otherwise H-covered Si(110), reaction GeH3C4H9(g) → GeH2C4H9* + H* (dissociative adsorption) at two bonded surface atoms (bare Si and bare Si), 1.25 nm² cell by HSE06-D3(BJ)//r2SCAN+rVV10 (remark: r2SCAN+rVV10 missed its lab check on barriers) => activation barrier relative to the adsorbed state 0.58 eV, E_TS relative to separated reactants -0.23 eV, overall barrier height, largest energy difference between any state and a later, higher one 0.58 eV
(101)-oriented SiO2 in the alpha-cristobalite phase with 4.9 surface F atoms per nm², etch step (*O)2SiF2 + ClF3(g) → (*O)SiF3 + *OClF2 (ClF3 breaking the Si-O back bond; once the site has reacted with 1 HF), A_cell = 1.63 nm² by r2SCAN+rVV10 (remark: this method missed its lab check on barriers; a lower path may exist) => activation barrier relative to the adsorbed reactants 0.78 eV, TS energy relative to isolated reactants 0.43 eV, ΔE‡_overall (maximum of E_j − E_i with state j after state i) 0.78 eV